With rev-vdW-DF2, we obtain for the band of the Si-H stretch of SiH bonded to Ge and two Si (one mode per cell) at the reacting site after the step H* + H* → H2(g) (at two bonded surface atoms (Si-H and Ge-H)) on H-covered Si(110) (1.3 nm² cell) (remark: the product may have lower forms) a mean length of the stretching bonds of 1.511 Å.
With r2SCAN+rVV10, we obtain for the band of the O-H stretch of OH bonded to Si (the higher in wavenumber of 2 such; 2 modes per cell) at the reacting site after the step Hf-O-H* + HfCl4 → Hf-O-HfCl3* + HCl (earlier: HfCl4 binds at O-H and loses Cl as HCl, then H2O replaces the grafted group's Cl with OH, releasing HCl (three times)) on α-cristobalite SiO2(101) with 4.9 single silanols per nm² (1.6 nm² cell) (remark: the product may have lower forms) a mean length of the stretching bonds of 0.963 Å and a Cartesian force constant between the bond's two atoms (along the bond) of 49.5 eV/Å².